Calculated properties

When As2 B4 P1 Sb1 (Pmm2, #25) ((100) plane strained biaxially by +1%) is calculated with DFT (r2SCAN) (remark: without LO-TO splitting), the highest-frequency Γ mode without LO–TO splitting is 719 cm⁻¹.